First-principles data

crystal & case & method & remark & log10 of the net rate per site in s⁻¹, ignoring competing reactions (150 °C) & log10 of the net rate per site in s⁻¹, ignoring competing reactions (250 °C) & log10 of the net rate per site in s⁻¹, ignoring competing reactions (350 °C) \\
\hline
SiOCH, modeled as methylated amorphous SiO$_{2}$ with 2.8 Si-CH$_{3}$ and 1.4 OH per nm² & reaction [C2H3O2]* + Ru(dmbd)(CO)3 → [C2H3O2]Ru(dmbd)(CO)2* + CO (Ru(dmbd)(CO)3 = tricarbonyl(2,3-dimethylbutadiene)ruthenium) at a full inhibitor layer of acetic acid (bound by AcOH + OH* → C2H3O2* + H2O; 0.7 per nm²), surface cell area 1.45 nm², p = 10 Pa & transition-state theory on optB88-vdW//r2SCAN+rVV10 & not checked against measurements; from a constrained structure, not a true saddle; one patch of a glass that a learned potential made; the slab may have a lower form; with estimated vibrations & -15.5 & -13.0 & -11.4 \\
bare Ru(0001) & reaction Ru(C6H6)(chd) → Ru(chd)* + C6H6* (Ru(C6H6)(chd) = (benzene)(1,3-cyclohexadiene)ruthenium) at a full inhibitor layer of acetic acid (bound by AcOH → C2H3O2* + ½ H2; 7.6 per nm²), less one molecule per cell,, 1.57 nm² cell, gas at 10 Pa & transition-state theory on r2SCAN+rVV10 & not checked against measurements; a structure isn't fully relaxed; a surface atom is drawn up, over an unknown barrier; from a constrained structure, not a true saddle; its electronic state is in doubt; the final products' energy is unknown; with estimated vibrations & -78.6 & -64.0 & -54.0 \\
amorphous HfO2 with 6.7 OH per nm² & reaction [I]* + HfCl4 → Cl* + [I]HfCl3* at a full inhibitor layer of iodoethane (bound by EtI → C2H5* + I*; 1.7 per nm²), less one molecule per cell,, 1.19 nm² cell, gas at 10 Pa & transition-state theory on optB88-vdW//r2SCAN+rVV10 & not checked against measurements; in the adsorbed product the ligand only bridges to the surface; one patch of a glass that a learned potential made; the product can fall back, so it assumes a further step that takes 1 s; with estimated vibrations & -10.5 & -6.3 & -4.9 \\
amorphous Si3N4 with 4.3 NH2 and 4.3 NH per nm² & reaction N-H* + Hf(NMe2)4 → N-Hf(NMe2)3* + HNMe2 (Hf(NMe2)4 = tetrakis(dimethylamido)hafnium) at a full inhibitor layer of butyltrihydroxysilane (bound by Si(nBu)(OH)3 + NH2* → SiC4H11O3* + NH3; 3.4 per nm²), less one molecule per cell,, 1.16 nm² cell, gas at 10 Pa & transition-state theory on HSE06-D3(BJ)//r2SCAN+rVV10 & not checked against measurements; an unconfirmed saddle; its edge-sharing tetrahedra may be unusually reactive; one patch of a glass that a learned potential made; the reference layer relaxed to a lower form; the separated products may be too high; the slab has a lower form; with estimated vibrations & -10.5 & -9.7 & -9.2 \\